{"compound": "Li₂BaCaAs₂", "space_group": "P3̄m1", "method": "DFT-PBEsol", "compression modulus [GPa]": 43}
{"compound": "InY₄Zn₂Al", "space_group": "R3̄m", "method": "DFT-PBEsol", "compression modulus [GPa]": 67}
{"compound": "Nb4VCrC2N4", "space_group": "Cm", "method": "DFT-PBEsol", "compression modulus [GPa]": 322}
{"compound": "NbGa", "space_group": "Cmcm", "method": "HSEsol", "compression modulus [GPa]": 181}
{"compound": "CrNi₃Zn₂", "space_group": "P4/mmm", "method": "PET-OMat-S (machine-learned potential)", "compression modulus [GPa]": 165}
{"compound": "InGaV₂As₄", "space_group": "Amm2", "method": "MACE-MPA-0 (machine-learned potential)", "compression modulus [GPa]": 30}
{"compound": "Mg₂TiSn", "space_group": "P4/mmm", "method": "DFT-PBEsol", "compression modulus [GPa]": 73}
{"compound": "CsGaBr₃", "space_group": "C2/m", "method": "DFT-PBEsol", "compression modulus [GPa]": 7}